DFT results

Task: estimate the DFT (PBEsol) result for the (001) surface of GdTiO3 (space group Pnma) (8.0 Å film).
Answer: N(E) within ~0.2 eV of EF 0.809 states/eV per atom, spin polarisation in the vicinity of the Fermi level -70.11 % and highest spin moment of any atom 6.829 Bohr magnetons

Task: estimate the r2SCAN+D4+SOC result for Mg2InBi (space group Pmmn) (remark: doubtful).
Answer: N(E) within ~0.2 eV of EF 0.420 states/eV per atom

Task: estimate the DFT (PBEsol) result for the (110) surface of ScMnRh2 (space group Fm-3m) (4.4 Å film).
Answer: N(E) within ~0.2 eV of EF 0.891 states/eV per atom and highest spin moment of any atom 3.550 Bohr magnetons

Task: estimate the optPBE-vdW result for the (11-20) surface of Mo2Ru3Ni (space group P-6m2) (8.2 Å film).
Answer: N(E) within ~0.2 eV of EF 1.161 states/eV per atom, spin polarisation in the vicinity of the Fermi level -5.03 % and highest spin moment of any atom 0.246 Bohr magnetons

Task: estimate the DFT-LDA result for the (100) surface of HfCo2B2 (space group I4/mmm) (3.4 Å film).
Answer: N(E) within ~0.2 eV of EF 1.055 states/eV per atom

Task: estimate the HISS+SOC result for ScPdAuZn (space group F-43m).
Answer: N(E) within ~0.2 eV of EF 0.351 states/eV per atom and average Fermi velocity 8.816 10⁵ m/s

Task: estimate the HSE06 hybrid DFT result for the (001) surface of Sr2IrN2 (space group I4/mmm) (18.6 Å film).
Answer: N(E) within ~0.2 eV of EF 0.593 states/eV per atom

Q: What does r2SCAN+SOC give for Cu3In(100) surface (space group I4/mmm) (7.6-Å-thick slab) (remark: doubtful)?
A: The N(E) within ~0.2 eV of EF is 0.311 states/eV per atom.

Q: What does r2SCAN meta-GGA give for Zr3PtPd2Al3(10-10) surface (space group P-62m) (6.0-Å-thick slab)?
A: The N(E) within ~0.2 eV of EF is 0.662 states/eV per atom.

Task: estimate the r2SCAN meta-GGA result for Zr4CoPt(101) surface (space group P4/mcc) (4.1-Å-thick slab).
Answer: N(E) within ~0.2 eV of EF 1.218 states/eV per atom

Q: What does HSE06 hybrid DFT give for a (100) film of Ta4WC5 (about 14 Å thick ({211} on the underlying cubic axes))?
A: The N(E) within ~0.2 eV of EF is 0.360 states/eV per atom.

Task: estimate the HSE06 hybrid DFT result for Zr3Co2Cu3 (space group P-62m).
Answer: N(E) within ~0.2 eV of EF 0.679 states/eV per atom

Q: What does DFT (PBEsol) give for Ti6Pb2O(10-10) surface (space group P-3m1) (15.4-Å-thick slab)?
A: The N(E) within ~0.2 eV of EF is 1.102 states/eV per atom.

Q: What does HSE06 hybrid DFT give for the (001) surface of Y5InTe4 (space group I4/m) (9.1 Å film)?
A: The N(E) within ~0.2 eV of EF is 0.319 states/eV per atom.

Q: What does rev-vdW-DF2 give for Sr2Cu(110) surface (space group I4/mmm) (8.0-Å-thick slab)?
A: The N(E) within ~0.2 eV of EF is 1.056 states/eV per atom.

Q: What does DFT (PBEsol) give for MnAu2Sn6(001) surface (space group Immm) (21.4-Å-thick slab)?
A: The N(E) within ~0.2 eV of EF is 0.519 states/eV per atom, the spin polarisation in the vicinity of the Fermi level is -25.29 % and the highest spin moment of any atom is 2.853 Bohr magnetons.